interstitial oxygen in amorphous indium gallium zinc oxide (In:Ga:Zn = 2:1:1), at a site where it rests at charge 0 as a peroxide ion, with O bonded to Zn at 2.06 Å, In at 2.18 Å, In at 2.40 Å, and O bonded to In at 2.16 Å, In at 2.19 Å, Zn at 2.28 Å | HISS (remark: a learned potential made the glass; not checked against measurements, and a related check on crystals missed; a single hole may be bound too weakly; one site in one model) | effective two-electron correlation energy (U_eff) -0.70 eV
(0001) face of SiC (4H polytype) in which every outermost silicon atom carries one hydrogen atom, O atom (in HO2; bonded to H and O) of reacted O3 (split into OH (with H from the slab, on Si) and HO2 (with H from the slab, on Si)), θ = 1.02 nm⁻² | r2SCAN+rVV10 (remark: other products may be lower) | bonded O–H distance 0.97 Å | internuclear distance of the oxygen-oxygen bond 1.46 Å | height h above the top non-H atom of the adsorbate-free slab 2.3 Å